First-principles data

We ran GGA-PBE on TiTa2NbC4 in R3m and found that its lattice parameter along the a axis is 3.146 Å and its c-axis lattice parameter is 30.77 Å.

We ran GGA-PBEsol on Hg2Zn4Se3Te3 in P3m1 and found that its lattice parameter along the a axis is 4.232 Å and its c-axis lattice parameter is 21.00 Å.

We ran r²SCAN on Si_N (site 1 of 2) in Ga2NP in P3m1, trigonal (on 1 of 8 sublattice sites) and found that its lattice parameter along the a axis is 3.564 Å, its c-axis lattice parameter is 11.81 Å, its average distance from the impurity site to the 4 nearest atoms is 2.294 Å and its ΔV/V (per-atom volumes) is 4.176 %.

When Ge_In in ordered In0.25Ga0.25Al0.5N in P-42m, tetragonal (on 1 of 4 sublattice sites) is calculated with GGA-PBEsol, the lattice parameter along the a axis is 4.538 Å, the c-axis lattice parameter is 4.528 Å, the average distance from the impurity site to the 4 nearest atoms is 1.897 Å and the ΔV/V (per-atom volumes) is -1.419 %.

When Co_Ru in ThRu2 in I4_1/amd, tetragonal (+1% biaxial strain in the (001) plane, 1/16 doping) is calculated with GGA-PBEsol, the lattice parameter along the a axis is 5.406 Å, the c-axis lattice parameter is 7.371 Å, the average distance from the impurity site to the 6 nearest atoms is 2.614 Å and the ΔV/V (per-atom volumes) is -0.832 %.

We ran PBE+D3(BJ) on MoReS2Se2 in Cm, monoclinic and found that its lattice parameter along the a axis is 12.50 Å, its lattice constant b is 3.171 Å, its c-axis lattice parameter is 5.559 Å, its crystallographic density Dx is 7.690 g/cc, its average nearest-neighbor distance is 2.428 Å and its angle β between the conventional lattice vectors a and c is 98.73 degrees.

We ran GGA-PBE on Pb_Ga in ordered Ga0.25Al0.75Sb in R3m, rhombohedral (on 1 of 4 sublattice sites) and found that its lattice parameter along the a axis is 4.444 Å, its c-axis lattice parameter is 43.45 Å, its average distance from the impurity site to the 4 nearest atoms is 2.942 Å and its ΔV/V (per-atom volumes) is 2.549 %.

We ran GGA-PBE on TaWGe2Si2 in C2/m, monoclinic and found that its lattice parameter along the a axis is 8.854 Å, its lattice constant b is 3.319 Å, its c-axis lattice parameter is 6.630 Å, its crystallographic density Dx is 10.41 g/cc, its average nearest-neighbor distance is 2.703 Å and its angle β between the conventional lattice vectors a and c is 112.0 degrees.